DFT results

formula; space group; system; functional; remark; only stable charge [e]
GaAlSb₂; P4̄m2; Nb dopant on an Al site, ordered phase of the alloy; HSE06; -; 0.00
zinc-blende gallium antimonide; -; Bi dopant on a Sb site; r2SCAN+rVV10 with HSE06 band edges; -; 0.00
As₂Se₃ (arsenic selenide); C2/m; Er dopant on an As site, 4i lattice site, nearest-neighbour shell of 6 Se atoms, mean separation 2.68 Å; r2SCAN+rVV10 with HSE06 band edges; "the carriers may be the host's own; a further charge may be stable; this method missed its lab check"; 0.00
monoclinic zirconium dioxide; P2₁/c; Hf dopant on a Zr site; DD-RSH-CAM; a further charge may be stable; 0.00
wurtzite CdS; P63mc; Be on Cd's site; r2SCAN+rVV10 with HSE06 band edges; -; 0.00
luzonite Ga₃AlAs₄; -; Gd dopant on a Ga site, ordered phase of the alloy; DD-RSH-CAM; -; 0.00
Ge₄Se₃S; P1̄; Mg dopant on a Ge site, ordered alloy, host site 2i (neighbors: 1 × S, 2 × Se, ⟨d⟩ = 2.53 Å); r2SCAN+rVV10 with HSE06 band edges; -; 0.00
wurtzite CdSe; P63mc; Ni on Cd's site; DD-RSH-CAM; this method missed its lab check; 0.00
BiSbTe₃; P2/m; Rh dopant on a Bi site, ordered phase of the alloy; DD-RSH-CAM; this method missed its lab check; 0.00
zinc-blende boron phosphide; -; vanadium dopant on a B site; HSE06; this method missed its lab check; 0.00
BN; F-43m; interstitial K; HSE06; "a lower state may be missing; the carriers may be the host's own; a further charge may be stable; this method missed its lab check"; 1
B1 lead selenide; -; Pd in an interstitial position; DD-RSH-CAM; "a lower state may be missing; a further charge may be stable; this method missed its lab check"; 0.00
Ga₇AlAs₈; F4̄3m; Er dopant on a Ga site, ordered alloy, 24g, As×4 at 2.46 Å on average; HSE06; -; 0.00
MgZn7Se8; F-43m; Co on Zn's site, an ordered alloy, on the 4b site with 4 Se neighbours at a mean 2.47 Å; DD-RSH-CAM; this method missed its lab check; 0.00